{"compound": "beta-ZrF4 (100)", "system": "ligand transfer F* + HBr → Br* + HF, which hands Br to a top Zr atom (originally bonded to 6 F), surface area of 1.54 nm² per cell", "method": "r²SCAN+rVV10", "Bader charge of the reacting Zr atom in the activated complex [e]": 2.86, "Bader charge of the reacting F atom in the activated complex [e]": -0.70, "Bader charge of the reacting H atom in the activated complex [e]": 0.44, "Bader charge of the reacting Br atom in the activated complex [e]": -0.38}
{"compound": "fluorinated monoclinic ZrO2(-111), with 18.0 F per nm²", "system": "etch step *ZrF4 + HCl(g) → *ZrF4-Cl + H (on 1 O), where Cl is shared with Zr (HCl splitting its H-Cl bond), at a site with one Zr that starts bonded to O at 1.97, O at 1.99, O at 2.24, F at 2.02, F at 2.07, F at 2.16 and F at 2.36 Å, 1.33 nm² cell", "method": "r²SCAN+rVV10", "remark": "the saddle may be that of another motion; the surface is metastable, as it has a lower form; charges from the smooth valence density", "Bader charge QB (reacting Zr, TS) [e]": 2.71, "Bader charge QB (reacting O, TS) [e]": -1.38, "Bader charge QB (reacting Cl, TS) [e]": -0.58, "Bader charge QB (reacting H, TS) [e]": 0.72}